Calculated properties

When a vacant N site near the interface of Si3N4 on both polar faces of Al0.25Ga0.75N (1.4 Å into the Al0.25Ga0.75N from interface 1, the metal face, (0001), of Al0.25Ga0.75N against Si3N4, at a site bonded to 4 Ga) is calculated with HSE (remark: one site in one model; shallow levels aren't counted), the preferred charge state in the p-type limit (Fermi level at the Al0.25Ga0.75N VBM) is 3 e and the stable defect charge state at E_F = E_C of Al0.25Ga0.75N is -1 e.
When the removal of one surface atom as Ir(g) on initially bare Ir(100), after adsorbing 6.8 N per nm² (1.18 nm² cell) is calculated with RPBE//r2SCAN+rVV10 (remark: not checked against measurements; an upper bound), the energy of removal at the most favourable site found, using surface ligands where any are needed is 7.04 eV.
When interstitial helium atom at a 90° Shockley partial dislocation in cubic germanium in Fd-3m (Burgers vector 1/6⟨112⟩, line along ⟨110⟩, glide plane (111), core structure: glide set, with the double-period reconstruction, one defect per 16.1 Å of line) is calculated with dielectric-dependent r2SCAN hybrid on r2SCAN geometries (remark: the same calculation in r2SCAN missed its lab check in Si; an electronic state is unsure), the E_b to the dislocation (q = 0, E_b > 0 attractive) is 0.45 eV.
When aqueous [VO(C2O4)(H2O)3] (distorted octahedral, doublet, ligand bound by 2 carboxyl O; ligand, in any protonation state: oxalate) is calculated with B3LYP-D4/C-PCM with no outer waters, the d(O–H) of the most positively charged hydrogen is 0.972 Å, the zero-point vibrational energy is 274.7 kJ/mol and the V coordination number is 6.
We ran harmonic transition-state theory on rev-vdW-DF2 on the reaction CH3OH* → CH2OH* + H* on Rh(111) precovered with 3.0 PF3 per nm² (1.01 nm² cell) (remark: this method missed its lab check on clean surfaces' barriers) and found that its base-10 logarithm of the forward reaction rate constant in s⁻¹ at 200 °C is 6.7, its base-10 logarithm of the forward reaction rate constant in s⁻¹ at 300 °C is 7.7, its base-10 logarithm of the forward reaction rate constant in s⁻¹ at 400 °C is 8.4 and its log10 of the reverse rate coefficient in s⁻¹ per surface site at 300 °C, for unit coverages of the reacting species is 6.6.
When the reaction Zr(THF)2* + 4 F* → Zr vacancy + ZrF4(THF)2(g) at a top Zr atom (originally bonded to 6 F; already out on the surface, 6.4 Å from its lattice site) on fluorinated (-111) facet of m-ZrO2 carrying 18.0 F per square nanometre (in a rebuilt form of the surface, 1.33 nm² cell) is calculated with ωB97M-V//r2SCAN+rVV10 (remark: not checked against measurements; the last uptake includes an O atom's return to its site; the surface has many rebuilt forms, and lower ones may exist; the surface is metastable, as it has a lower form), the energy cost of releasing the etch product from the surface into the gas phase is 4.00 eV.
When a Ga atom (bonded to 4 O; 3.96 Å from the defect) at an O vacancy (charge +2; the missing O was bonded to 3 Ga; nearest metals Ga at 2.2 Å, Ga at 2.5 Å, Ga at 2.5 Å, Ga at 3.0 Å and Ga at 3.6 Å) in Ga2O3 with an amorphous structure is calculated with LAK on r2SCAN geometries (remark: such values missed their lab check; a learned potential made the glass; the sign means little, as η is near 1), the C_Q (e²qQ/h) of ⁷¹Ga is 18.7 MHz.
We ran ωB97M-V/C-PCM//B3LYP-D4 on H3PO4-mediated Ge–O bond scission in the SiGe model cluster Ge(SiH3)3-OH in water (3 further explicit waters, etchant at 1 mol/L, direct path with no adduct) (remark: this method missed its lab check) and found that its ΔG_RC relative to isolated reactants (T = 25 °C) is 14.9 kJ/mol, its Gibbs free energy of the transition state (Ge–O formation, Ge–O cleavage and 2 H transfers) relative to the separated reactants at 25 °C is 58.5 kJ/mol and its G_rel of the product complex (25 °C, reference: infinitely separated reactants) is -0.7 kJ/mol.
When an I atom (bonded to Ti, and to Hf of the surface) of intact adsorbed TiI4 on amorphous HfO2 with 6.7 OH per nm² (coverage 0.84 per nm²) is calculated with HSE06 ΔSCF on r2SCAN+rVV10 geometries (remark: its lab check passed, but had no case like this; one small patch, and a learned potential made the glass), the I 3d5/2 BE (vs. E_vac of the adsorbate-free surface, one-point calibration to experiment) is 623.51 eV.
When the reaction RhCl(CO)* → RhCl* + CO* on Si-terminated MnP-type RhSi(011) (axes b < a < c) precovered with 3.8 Cl per nm² (1.58 nm² cell) is calculated with rev-vdW-DF2 (remark: this method missed its lab check on clean surfaces' barriers; the barrier may be too high, as the path starts above the reactants' lowest state; the saddle has no imaginary mode on a rigid slab; the clean surface was searched harder than the layer), the difference in gas-referenced transition-state energy between the covered and clean surfaces (covered − clean) is 0.22 eV.
When Mo-site Ga at an edge dislocation with b ∥ ⟨100⟩ in cubic molybdenum in Im-3m (Burgers vector ⟨100⟩, line along ⟨011⟩, glide plane (011), one defect per 8.9 Å of line) is calculated with RPBE on PBEsol geometries (remark: the same calculation in r2SCAN missed its lab check in other metals), the dislocation binding energy E_b (E_b > 0 means attraction) is 1.11 eV.
We ran PBE0-D3(BJ)/SMD//B3LYP-D4 on the breaking of the Si-Si bond by HF in aqueous solution (SiGe modeled as the cluster SiF3-Si(SiH3)2GeH3) (3 further explicit waters, etchant at 1 mol/L, associative path) (remark: this method missed its lab check; B3LYP-D4 and ωB97M-V disagree, so the saddle may be misplaced) and found that its ΔG‡(25 °C, largest rise from reactants or any earlier minimum) is 97.3 kJ/mol and its log10 of the reaction rate per bond in 1/s from the Eyring equation at 25 °C with 1 M etchant is -4.3.
When gaseous S(NEt2)2 (name: bis(diethylamido)sulfur) is calculated with PBE0-D3(BJ)//ωB97X-D3(BJ) (remark: not checked against measurements), the VIE is 7.85 eV and the IE_ad is 6.77 eV.
We ran PBEsol ΔSCF on r2SCAN+rVV10 geometries on an F atom (in a molecule with no bond to the surface; bonded to C; F-C 1.35 Å; one of 2 alike) of intact adsorbed hexafluorobutadiene on am-Al2O3 with a surface OH concentration of 7.2 per nm² (coverage 0.90 per nm²) (remark: not checked against measurements; one small patch, and a learned potential made the glass; the surface is metastable, as it has a lower form) and found that its F 1s binding energy shift with respect to the F–C (1.35 Å) F of the free C4F6 molecule is -1.30 eV.
We ran r²SCAN on a Zn atom (bonded to 4 O; 3.38 Å from the defect) at an O vacancy holding one H (charge +1; as H on metal; the missing O was bonded to 2 Ga and 1 Zn; nearest metals Ga at 1.9 Å, Ga at 2.0 Å, Zn at 2.6 Å, Zn at 3.0 Å and Zn at 3.4 Å) in a-Ga-Zn-O (cation ratio Ga:Zn = 1:5) (remark: not checked against measurements; a learned potential made the glass; without the cell's charged background, about 0.2 eV higher per unit of positive charge; with the core hole its sign may differ) and found that its Zn 1s BE shift (initial state only) vs. mean Zn BE of the defect-free film is -0.29 eV and its defect-induced initial-state shift in the Zn 1s binding energy of the same atom is 0.15 eV.
When the scission of the Si-N bond of Si(NH2)2(OH)-NHSiH3 (a Si3N4 model cluster) by HF2⁻ in aqueous solution (2 further explicit waters, etchant at 1 mol/L, associative path) is calculated with r2SCAN-D4/SMD//B3LYP-D4 (remark: this method missed its lab check; probably overstates the barrier, as another protonated group would leave first; ωB97M-V's Si-N barriers are far below those from measured etch rates), the ΔG‡(25 °C, largest rise from reactants or any earlier minimum) is 69.1 kJ/mol and the log10 of the reaction rate per bond in 1/s from the Eyring equation at 25 °C with 1 M etchant is 0.7.
We ran rev-vdW-DF2 on SiH3SiHSiH3/Si-terminated TaSi2(10-12) with an I precoverage of 6.5 nm⁻² (1.53 nm² cell) (remark: this method missed its lab check on clean surfaces; the surface itself rearranges; the layer rearranges into a higher form than its reference, and a lower one may exist; an adsorbate has partly split; an adsorbed state may be short-lived; the search may have missed a lower arrangement of the layer) and found that its E_ads − E_ads(clean surface), positive if weaker is 1.92 eV.
When the reaction N2H4 → NHNH2* + H* (dissociative adsorption) on bare Cu(100) (1.01 nm² cell) is calculated with transition-state theory on rev-vdW-DF2//r2SCAN+rVV10 (remark: r2SCAN+rVV10 missed its lab check on barriers), the log10 k (s⁻¹) for barrier crossing from the adsorbed state, 400 °C is 6.4.
When Ba,W-codoped polar orthorhombic ZrO2 (Pca2₁) with 3.12% Ba and 3.12% W on the cation sites (stress-free, one quasi-random Zr30BaWO64 cell, single domain, axis 1 the long one and 3 along the polarization as counted from fluorite) is calculated with GGA-PBEsol (remark: not checked against measurements), the elastic tensor component C44 is 76 GPa, the elastic tensor component C55 is 74 GPa and the elastic tensor component C66 is 108 GPa.
We ran HSE06-D3(BJ)//r2SCAN+rVV10 with a CCSD(T) cluster correction on the etch step (*Si)(*SiH)2Si• + NF3(g) → (*Si)(*SiH)2SiF + NF2(g) (the dangling bond taking F from NF3) on Si(110), with one H on each top Si atom (1.25 nm² cell) (remark: this method missed its lab check on barriers; semilocal DFT tends to lower or remove radicals' barriers) and found that its activation energy E_a with respect to the adsorbed reactant state is 0.31 eV, its transition-state energy relative to the separated reactants is 0.22 eV, its reverse barrier from the adsorbed products is 3.64 eV and its overall activation barrier including desorption (largest uphill energy difference from any state to a later one) is 0.31 eV.
We ran r2SCAN+rVV10 on the ligand transfer Cl* + Zn(C2H5)2 → C2H5* + ZnCl(C2H5), which hands C2H5 to a top Cu atom (originally bonded to 3 Cl) on CuCl(110) surface (1.60 nm² cell) (remark: other bonds change too; the product has a lower form; the whole slab distorted, so it may not be the real surface) and found that its C-Cu distance of the newly formed bond in the product is 2.00 Å.
We ran RPBE on r2SCAN+rVV10 geometries on one Cs atom on free-standing graphene with a divacancy whose 4 rim atoms are alternately substituted by N and O (remark: the same calculation in r2SCAN+rVV10 missed its lab check) and found that its E_b at the lowest-energy site, relative to the free atom (positive = bound) is 1.89 eV, its energy at the penetration transition state, referenced to the free atom is 4.02 eV, its relative energy of the deepest site (zero: adatom on pristine sheet) is -0.79 eV and its transition-state energy for passing through the sheet, relative to an adatom on the pristine sheet is 5.12 eV.
We ran r2SCAN+rVV10 on the reaction CH4(g) → CH3* + H* (dissociative adsorption; CH3 goes to the In rest atom and H to the In adatom) at an adatom and the nearest rest atom (bare In and bare In) on clean InN(0001)-2×2 with In adatoms (1.30 nm² cell) (remark: this method missed its lab check on barriers; its electronic state is in doubt; the path was followed in a higher electronic state; the surface has already gained unpaired spins) and found that its energy barrier measured from the adsorbed state is 1.75 eV and its overall energy barrier (largest rise from any state to a later one) is 1.75 eV.
When the H_{i} defect in tetragonal zirconium silicate in I4_1/amd (charge 0, spin 1/2, about C1 symmetry, nucleus: O with 1 Si at 1.61 Å and 2 Zr at 2.16 to 2.19 Å, 2.16 Å from the atom with the most spin) is calculated with DD-PBE0 on HSE06 geometries (remark: this charge is never the stable one), the ¹⁷O A_iso is 5.33 MHz, the ¹⁷O dipolar hyperfine coupling T (A∥ = a_iso + 2T) is -2.34 MHz and the ∫(ρ↑ − ρ↓) dV over the atom's Voronoi cell is 0.043 electrons.
We ran ωB97X-D3(BJ) on gaseous GeH3OC(CH3)(CHC(CH3)(O)) and found that its dipole moment is 2.52 D.
When the ligand transfer F* + NbCl5 → Cl* + NbFCl4, which hands Cl to a top Al atom (originally bonded to 6 F) on alpha-AlF3 (01-12), 6-fold coordinated site (1.92 nm² cell) is calculated with HSE06-D3(BJ)//r2SCAN+rVV10 (remark: not checked against measurements), the relative energy of the most stable bound configuration found, referenced to the separated reactants is -1.93 eV and the E(separated products) − E(most strongly bound state found) is 2.04 eV.
When an ordered monolayer of the carboxylic acid C12H24O3 (R-COOH → RCOO* + ½ H2, R = 11-hydroxyundecyl) on pristine (111) facet of Au (3.92 molecules per nm², 2 per cell) is calculated with r2SCAN+rVV10 on rev-vdW-DF2 geometries (remark: not checked against measurements; without the herringbone reconstruction), the per-molecule reaction energy ΔE_r (from the uncoated surface and gaseous reactant, ΔE_r < 0 favorable) is -0.86 eV and the work function of the bare surface is 5.30 eV.
When the aqueous cleavage of the Al-O bond of Al(OH)2(H2O)-OAl(OH)2(H2O) (a cluster model of Al2O3) by HCl (3 further explicit waters, etchant at 1 mol/L, its parts already together, a path on which the metal first binds the new group) is calculated with ωB97M-V/SMD//B3LYP-D4 (remark: this method missed its lab check; includes the metal's uptake of water; the metal may hold too few waters; forms with a further bridge, which can be much lower, were left out), the Gibbs free energy difference ΔG at 25 °C of transition state 1 (Al-Cl formation accompanied by H transfer) with respect to the sum of the isolated reactants is -35.5 kJ/mol, the free energy at 25 °C of the intermediate with the bond unbroken and a new non-aqua ligand on the metal centre, relative to the isolated reactants is -46.5 kJ/mol and the G_rel of the product complex (25 °C, reference: infinitely separated reactants) is -27.3 kJ/mol.
We ran PBEsol on rescaled r2SCAN geometries on a freestanding 1.12-nm-thick (101)-oriented thin film of tetragonal copper dialuminide in I4/mcm (18 atomic layers, both faces Al-terminated and cut 0.34 Å above the next Cu layer, with 4.3 Cl atoms/nm² adsorbed in an ordered layer on the top face, 300 K, current along [1-1-1]) (remark: not checked against measurements) and found that its width-normalized ballistic conductance at ΔE_F = -0.2 eV is 8.04 G₀/nm, its width-normalized ballistic conductance at ΔE_F = -0.1 eV is 7.24 G₀/nm, its width-normalized ballistic conductance at ΔE_F = +0.1 eV is 6.48 G₀/nm and its width-normalized ballistic conductance at ΔE_F = +0.2 eV is 6.51 G₀/nm.
We ran HSE06 ΔSCF on a C atom (bonded to 1 C at 1.46 Å and 3 Si at 1.89 to 1.91 Å; bonded to the added C; 0.3 Å into the 4H-SiC from the interface) at interstitial C (charge -1; spin moment 1 μB; 1.1 Å into the amorphous SiO2 from the interface) in a stack of SiO2/4H-SiC(1-100) interface (remark: atoms' shifts narrowly missed their lab check; one small model of the interface; the mean of any spin-split line; includes a wider rearrangement of the stack; atoms move off their sites) and found that its C 1s core-level shift relative to the mean binding energy inside defect-free 4H-SiC is 0.40 eV.
We ran rev-vdW-DF2//r2SCAN+rVV10 on the ligand transfer O* + PCl3 → O-PCl2* + Cl*, which hands Cl to a top Y atom (originally bonded to 5 O) on adsorbate-free Y2O3(111) (bixbyite) (1.94 nm² cell) (remark: not checked against measurements; a barrierless path may exist; a lower path may exist; the ligand ends on another atom) and found that its energy barrier from the adsorbed state is 0.12 eV, its transition-state energy relative to the separated reactants is -0.69 eV, its reverse activation energy is 2.60 eV and its overall barrier (largest rise from any state to a later one) is 0.12 eV.
We ran r²SCAN on the Al_{i} defect in rutile germanium dioxide (charge +3) and found that its smallest eigenvalue of the on-site force-constant matrix of Al is 11.3 eV/Å², its intermediate principal value of the onsite force-constant tensor Φ_ii of the aluminum atom is 21.9 eV/Å² and its on-site spring constant k_max of aluminum in the direction of greatest stiffness is 49.0 eV/Å².